DFT results

Zn cluster with 5 atoms on W(110), unreacted adsorbed state by r²SCAN+rVV10 (remark: this method missed its lab check) -> energy of the heaped or upright form less the flat-lying form 1.08 eV
gas-phase reaction SiCl3(CH2CH2CH3) + cyclo[CH2SiH2CH2SiH2] → SiCl2(CH2CH2CH3)(CH2SiH2CH2SiH2Cl), second reactant: a molecular model of a carbosilane ring of two Si; surface modeled: a low-k organosilicate by ωB97M-V//ωB97X-D3(BJ) (remark: not checked against measurements) -> ΔHr(T = 298 K) -105.5 kJ/mol, reaction free energy ΔG at 100 °C and 1 bar -43.2 kJ/mol, reaction free energy ΔG at 200 °C and 1 bar -25.1 kJ/mol, reaction free energy ΔG at 300 °C and 1 bar -6.9 kJ/mol, reaction free energy ΔG at 400 °C and 1 bar 11.4 kJ/mol
oxidation of the Ge–Sn linkage in the GeSn model compound GeF₃–SnH₃ with AcOOH in H2O, 3 additional explicit water molecules, 1 M etchant, stepwise oxidation by ωB97M-V/SMD//B3LYP-D4 (remark: this method missed its lab check; no saddle was found, so a constrained structure stands in for it) -> ΔE_elec of TS1 (Sn-O formation) vs. separated reactants -8.5 kJ/mol
hydroxyl-covered monoclinic ZrO₂(1̄11) with a bridging OH density of 4.5 × 10¹⁴ cm⁻², N atom (in C7H12HfNO; bonded to 2 C and Hf, and to Zr of the surface) of the adsorbed product of the step O-Hf(C5H5)(NMe2)2* + H2O → O-Hf(C5H5)(NMe2)(OH)* + HNMe2 (earlier: HfCp(NMe2)3 binds at O-H and loses NMe2 as HNMe2), areal coverage of 0.75 per square nanometer by r²SCAN on r²SCAN+rVV10 geometries (remark: the product may have lower forms) -> ground-state q_Bader(N) -1.30 e, Bader charge on core-ionised N, counting the hole's positive charge -1.21 e, screening electrons gained by the adsorbate with the core hole (Bader count, which overstates charge transfer) 0.21
cobalt disilicide (Fm3̄m, no. 225), substrate-free layer, 1.77 nm thick, parallel to the (100) plane, 13 atomic planes, top and bottom surfaces terminated by silicon by DFT-r2SCAN -> DOS at EF 0.393 states/(eV atom)
SiOCH, modeled as methylated amorphous SiO₂ with 2.8 Si-CH₃ and 1.4 OH per nm², reaction O-H* + AlHMe2 → O-AlMe2* + H2 (AlHMe2 = hydridodimethylaluminium), 1.45 nm² surface unit cell, gas-phase pressure of 10 Pa by transition-state theory on rev-vdW-DF2//r²SCAN+rVV10 (remark: this method missed its lab check on sticking probabilities; one patch of a glass that a learned potential made; the slab may have a lower form) -> Arrhenius activation energy at 250 °C, relative to the adsorbed state 0.28 eV, decadic logarithm of the rate coefficient in s⁻¹ for reaction out of the adsorbed state at 250 °C 10.1, log10 of the back-reaction rate constant in s⁻¹ at 250 °C -0.6, log10 of the reaction probability per impingement at T = 250 °C 0.0
monoclinic hafnium dioxide (P2₁/c, no. 14), H-N pair (Hᵢ–Nᵢ), net spin moment: 0 μB for charge 0, 1 μB for charge -1 by HISS (remark: a lower electronic state was found; one charge is never the lowest (negative U); from an extrapolated curve; such values missed their lab check) -> Franck–Condon energy EFC in final charge state -1, from the ground-state geometry of initial charge state 0 3.96 eV, S (q = -1, from the q = 0 geometry) 100
diamond cubic Si (Fd-3m), interstitial Os, charge +2 by DFT-r2SCAN (remark: such values missed their lab check; one k-point can split like atoms by about 0.3 eV; the frozen core may make Si's shifts 10 to 20% too large) -> Si 2p EB(defective) − EB(pristine) in the initial-state picture for an atom 2.4 Å from the defect centre 1.24 eV, Si 2p ΔBE (initial state, defective minus perfect crystal, 3-atom average at 2.5 Å from the defect center) 1.19 eV, Si 2p ΔBE (initial state, defective minus perfect crystal, 6-atom average at 2.7 Å from the defect center) 0.85 eV, Si 2p ΔBE (initial state, defective minus perfect crystal, 5-atom average at 4.5 Å from the defect center) 0.56 eV